Computed values

Calculations on Hf2N2Se in P-3m1 with DFT-HSE06 yield a volume per atom of 15.0 A^3/atom.